Simulation summary

| formula | space group | case | functional | remark | result |
|---|---|---|---|---|---|
| diamond cubic Si | Fd-3m | Al on Si's site, charge -1, no free-carrier scattering | HSE06 (partly with r²SCAN force constants) + T-matrix and Boltzmann transport | the same calculation in r2SCAN missed its lab check on dopants that give free carriers | phonon thermal conductivity at 300 K and a defect density of 1 × 10¹⁷ cm⁻³ 174 W/(m·K); phononic thermal conductivity at 300 K with 1 × 10¹⁸ defects per cubic centimeter 173 W/(m·K); kL (300 K, defect conc. 1e19 cm⁻³) 169 W/(m·K); κph (T = 300 K, N_def = 1 × 10²⁰ cm⁻³) 143 W/(m·K); κL at 300 K with 1 × 10²¹ defects/cm³ 86.9 W/(m·K) |
| zinc-blende InAs | F-43m | P on In's site, charge +2, no free-carrier scattering, 1e20 defects/cm³ | PBEsol (partly with r²SCAN force constants) + T-matrix and Boltzmann transport | the same calculation in r2SCAN missed its lab check on dopants that give free carriers; the host's gap nearly or wholly closes in this functional | LTC at 300 K with the defect modelled solely by its mass difference ΔM 17.0 W/(m·K) |
| alpha-Al2O3 | R-3c | Sn_{Al}, +1 charge state, 1 × 10²⁰ defects per cm³, excluding scattering by free carriers, isotropic average | PBEsol (partly with r²SCAN force constants) + T-matrix and Boltzmann transport | the same calculation in r2SCAN missed its lab check on dopants that give free carriers | LTC at 300 K with the defect modelled solely by its mass difference ΔM 28.1 W/(m·K) |
| m-HfO2 | - | La_{Hf}, -1 charge state, 1 × 10²⁰ defects per cm³, excluding scattering by free carriers, isotropic average | PBEsol (partly with r²SCAN force constants) + T-matrix and Boltzmann transport | the same calculation in r2SCAN missed its lab check on dopants that give free carriers; the defect's scattering is probably a little low; the host's anharmonic force constants fit less well than usual | κL (300 K, boundary MFP 20 nm) 4.77 W/(m·K); κL (300 K, boundary MFP 100 nm) 7.20 W/(m·K); κL (300 K, boundary MFP 1000 nm) 9.90 W/(m·K) |
| MgO | Fm-3m | Bi on Mg's site, charge +1, no free-carrier scattering, 1e20 defects/cm³ | PBEsol (partly with r²SCAN force constants) + T-matrix and Boltzmann transport | the same calculation in r2SCAN missed its lab check on dopants that give free carriers; the defect's scattering is probably a little low | κL (300 K, defect IFC perturbation only) 39.7 W/(m·K) |
| B3 AlP | - | H_{P}, off-centre H configuration, q = +2, n_def = 1 × 10^20 cm^-3, phonon–electron scattering omitted | r²SCAN + T-matrix and Boltzmann transport | this method missed its lab check on dopants that give free carriers; the defect's scattering is probably a little low | κL (300 K, boundary MFP 20 nm) 9.59 W/(m·K); κL (300 K, boundary MFP 100 nm) 17.1 W/(m·K); κL (300 K, boundary MFP 1000 nm) 27.1 W/(m·K) |
| zinc-blende GeSi | F-43m | C_{Si}, modeled as ordered, uncharged defect | r²SCAN + T-matrix and Boltzmann transport | this method missed its lab check; the real, disordered material conducts heat much less well | phonon thermal conductivity at 300 K and a defect density of 1 × 10¹⁷ cm⁻³ 128 W/(m·K); phononic thermal conductivity at 300 K with 1 × 10¹⁸ defects per cubic centimeter 127 W/(m·K); kL (300 K, defect conc. 1e19 cm⁻³) 121 W/(m·K); κph (T = 300 K, N_def = 1 × 10²⁰ cm⁻³) 91.1 W/(m·K); κL at 300 K with 1 × 10²¹ defects/cm³ 46.3 W/(m·K) |
| wurtzite AlN | - | P_{Al}, neutral defect, directionally averaged | PBEsol (partly with r²SCAN force constants) + T-matrix and Boltzmann transport | the same calculation in r2SCAN missed its lab check | phonon thermal conductivity at 300 K and a defect density of 1 × 10¹⁷ cm⁻³ 311 W/(m·K); phononic thermal conductivity at 300 K with 1 × 10¹⁸ defects per cubic centimeter 300 W/(m·K); kL (300 K, defect conc. 1e19 cm⁻³) 245 W/(m·K); κph (T = 300 K, N_def = 1 × 10²⁰ cm⁻³) 123 W/(m·K); κL at 300 K with 1 × 10²¹ defects/cm³ 41.6 W/(m·K) |
| beta-Ga2O3 | C2/m | Ni on Ga's site, octahedral Ga site, charge -1, 2 unpaired electrons, no free-carrier scattering, averaged over directions | r²SCAN + T-matrix and Boltzmann transport | this method missed its lab check on dopants that give free carriers; the defect's scattering is probably a little low; leaves out scattering by the defect's spin or reorientation | phonon thermal conductivity at 300 K and a defect density of 1 × 10¹⁷ cm⁻³ 18.7 W/(m·K); phononic thermal conductivity at 300 K with 1 × 10¹⁸ defects per cubic centimeter 18.7 W/(m·K); kL (300 K, defect conc. 1e19 cm⁻³) 18.7 W/(m·K); κph (T = 300 K, N_def = 1 × 10²⁰ cm⁻³) 18.2 W/(m·K); κL at 300 K with 1 × 10²¹ defects/cm³ 15.1 W/(m·K) |
| c-BN | - | Cl_{N}, q = +2, n_def = 1 × 10²⁰ cm⁻³, no scattering by free carriers | r²SCAN + T-matrix and Boltzmann transport | this method missed its lab check on dopants that give free carriers; the defect's scattering is probably a little low | κL (300 K, boundary MFP 20 nm) 55.1 W/(m·K); κL (300 K, boundary MFP 100 nm) 133 W/(m·K); κL (300 K, boundary MFP 1000 nm) 258 W/(m·K) |
| tetragonal rutile SnO2 | - | Ca_{Sn}, q = -2, n_def = 1 × 10²⁰ cm⁻³, no scattering by free carriers | PBEsol (partly with r²SCAN force constants) + T-matrix and Boltzmann transport | the same calculation in r2SCAN missed its lab check on dopants that give free carriers; the defect's scattering is probably a little low | 300 K lattice thermal conductivity k⊥c 27.4 W/(m·K); lattice thermal conductivity along the c axis at 300 K 38.0 W/(m·K) |
| ZnInGaO4 | R3m | P_{In}, ordered host, 1×10²⁰ defects per cm³ in charge state +2, excluding free-carrier scattering | r²SCAN + T-matrix and Boltzmann transport | this method missed its lab check on dopants that give free carriers; the defect's scattering is probably a little low; the real, disordered material conducts heat much less well | 300 K lattice thermal conductivity k⊥c 21.7 W/(m·K); lattice thermal conductivity along the c axis at 300 K 16.9 W/(m·K) |
| cubic GaAs | - | N_{i}, defect charge -1, carrier-phonon scattering not included | PBEsol (partly with r²SCAN force constants) + T-matrix and Boltzmann transport | the same calculation in r2SCAN missed its lab check on dopants that give free carriers; the defect's scattering is probably a little low; from a small supercell, whose images affect the defect strongly; rough, as it relaxed to another structure than r2SCAN's; that move may be an artifact of one k-point; rough, as its distortion may be an artifact of one k-point | phonon thermal conductivity at 300 K and a defect density of 1 × 10¹⁷ cm⁻³ 35.8 W/(m·K); phononic thermal conductivity at 300 K with 1 × 10¹⁸ defects per cubic centimeter 34.9 W/(m·K); kL (300 K, defect conc. 1e19 cm⁻³) 29.6 W/(m·K); κph (T = 300 K, N_def = 1 × 10²⁰ cm⁻³) 17.4 W/(m·K); κL at 300 K with 1 × 10²¹ defects/cm³ 6.75 W/(m·K) |
| 4H-SiC | P63mc | La on C's site, 4H polytype, hexagonal (h) C site, charge -1, La relaxed off the site, no free-carrier scattering, 1e20 defects/cm³, averaged over directions | PBEsol (partly with r²SCAN force constants) + T-matrix and Boltzmann transport | the same calculation in r2SCAN missed its lab check on dopants that give free carriers; the defect's scattering is probably a little low; from a small supercell, whose images affect the defect strongly | κL (300 K, boundary MFP 20 nm) 20.3 W/(m·K); κL (300 K, boundary MFP 100 nm) 36.8 W/(m·K); κL (300 K, boundary MFP 1000 nm) 53.7 W/(m·K) |
| zinc-blende BP | - | O_{P}, off-centre O configuration, q = -1, n_def = 1 × 10^20 cm^-3, phonon–electron scattering omitted | HSE06 (partly with r²SCAN force constants) + T-matrix and Boltzmann transport | the same calculation in r2SCAN missed its lab check on dopants that give free carriers; from a small supercell, whose images affect the defect strongly | κL (300 K, boundary MFP 20 nm) 25.5 W/(m·K); κL (300 K, boundary MFP 100 nm) 51.3 W/(m·K); κL (300 K, boundary MFP 1000 nm) 83.1 W/(m·K) |
| wurtzite GaN | P63mc | Pt_{Ga}, defect conc. 1E20/cm³, zero charge, 3 unpaired e⁻, directional avg. | r²SCAN + T-matrix and Boltzmann transport | this method missed its lab check; leaves out scattering by the defect's spin or reorientation | LTC at 300 K with the defect modelled solely by its mass difference ΔM 110 W/(m·K); κL (300 K, defect IFC perturbation only) 139 W/(m·K) |
| zinc-blende InP | F-43m | Gd on In's site, neutral, 1e20 defects/cm³ | r²SCAN + T-matrix and Boltzmann transport | this method missed its lab check | LTC at 300 K with the defect modelled solely by its mass difference ΔM 43.3 W/(m·K); κL (300 K, defect IFC perturbation only) 26.3 W/(m·K) |
| zinc-blende GaSb | - | - | HSE06 (partly with r²SCAN force constants) + Boltzmann transport (3- and 4-phonon and isotope scattering) | only informally compared with measurements | κL (300 K, boundary MFP 20 nm) 4.85 W/(m·K); κL (300 K, boundary MFP 100 nm) 11.8 W/(m·K); κL (300 K, boundary MFP 1000 nm) 25.7 W/(m·K) |
| zinc-blende GaP | F-43m | Na on Ga's site, charge -2, no free-carrier scattering, 1e20 defects/cm³ | HSE06 (partly with r²SCAN force constants) + T-matrix and Boltzmann transport | the same calculation in r2SCAN missed its lab check on dopants that give free carriers | LTC at 300 K with the defect modelled solely by its mass difference ΔM 81.6 W/(m·K) |
| cubic BAs | - | C_{B}, q = +1, n_def = 1 × 10²⁰ cm⁻³, no scattering by free carriers | r²SCAN + T-matrix and Boltzmann transport | this method missed its lab check on dopants that give free carriers | κL (300 K, boundary MFP 20 nm) 23.9 W/(m·K); κL (300 K, boundary MFP 100 nm) 98.5 W/(m·K); κL (300 K, boundary MFP 1000 nm) 393 W/(m·K) |
| wurtzite InN | P63mc | O_{N}, +1 charge state, 1 × 10²⁰ defects per cm³, excluding scattering by free carriers, isotropic average | r²SCAN + T-matrix and Boltzmann transport | this method missed its lab check on dopants that give free carriers; the defect's scattering is probably a little low | κL (300 K, defect IFC perturbation only) 97.7 W/(m·K) |
| c-In2O3 | - | N_{O}, 1 × 10²⁰ defects per cm³ in the +3 charge state, 2 unpaired spins each, nitrogen displaced from the lattice site on relaxation, excluding scattering by free carriers | HSE06 (partly with r²SCAN force constants) + T-matrix and Boltzmann transport | the same calculation in r2SCAN missed its lab check on dopants that give free carriers; the defect's scattering is probably a little low; leaves out scattering by the defect's spin or reorientation; rough, as an atom is too loosely held to be harmonic | κL (300 K, defect IFC perturbation only) 8.26 W/(m·K) |
| cubic diamond (C) | - | manganese at a substitutional site, +1 charge state with 2 unpaired e⁻, excluding scattering by free carriers | r²SCAN + T-matrix and Boltzmann transport | this method missed its lab check on dopants that give free carriers; leaves out scattering by the defect's spin or reorientation | phonon thermal conductivity at 300 K and a defect density of 1 × 10¹⁷ cm⁻³ 2320 W/(m·K); phononic thermal conductivity at 300 K with 1 × 10¹⁸ defects per cubic centimeter 2170 W/(m·K); kL (300 K, defect conc. 1e19 cm⁻³) 1530 W/(m·K); κph (T = 300 K, N_def = 1 × 10²⁰ cm⁻³) 579 W/(m·K) |